First-principles data

| Compound | Method | Remark | Equilibrium interface separation deq [Å] |
|---|---|---|---|
| Re(0001)/HfSiO4(100) interface | r2SCAN+rVV10 | - | 2.08 |
| Pt(111)/tungsten carbide-type TaN(10−10) interface | r2SCAN+rVV10 | - | 1.99 |
| Ru(0001)/HfGeO4(001) interface | r2SCAN+rVV10 | - | 1.49 |
| Ta(110)/LaAlO3(10−10) interface | r2SCAN+rVV10 | the interface didn't stay intact | 1.26 |
| W(110)/MgWO4(010) interface | r2SCAN+rVV10 | - | 1.65 |
| Ni(001) on MgCO3(10−14) (calcite structure) | r2SCAN+rVV10 | - | 2.17 |
| Mg(0001)/MgF2(101) interface | r2SCAN+rVV10 | - | 2.09 |
| Ni(001)/Y2Si2O7(110) interface | r2SCAN+rVV10 | - | 1.93 |
| Re(0001) on SrHfO3(001) (orthorhombic perovskite structure) | r2SCAN+rVV10 | - | 1.62 |
| In(101)/ZnWO4(010) interface | r2SCAN+rVV10 | - | 2.58 |
| Sn(100) on BaO(110) (rock salt structure) | r2SCAN+rVV10 | - | 2.66 |
| Pb(111)/α-cristobalite-type SiO2(001) interface | r2SCAN+rVV10 | - | 1.46 |